{"formula": "the gas-phase dissociative electron attachment e⁻ + CHF2CF2CHF2 → CHF2CFCHF2 + F⁻", "case": "parent molecule: 1,1,2,2,3,3-hexafluoropropane", "xc": "r2SCAN-D4//ωB97X-D3(BJ)", "remark": "not checked against measurements", "thermochemical threshold at 0 K [eV]": 1.57}
{"formula": "beta-trisilicon tetranitride", "case": "P-vacancy pair (P_Si–Vac_N), charge +2, on the N site with 3 Si at 1.73 to 1.74 Å, atom: Si with 3 N at 1.70 to 1.73 Å, 1.8 Å from the defect", "xc": "r2SCAN meta-GGA", "remark": "the vacancy's electrons may be shared out unevenly", "ground-state q_Bader(Si) [e]": 2.69, "change in Si Bader charge relative to the perfect crystal [e]": -0.39}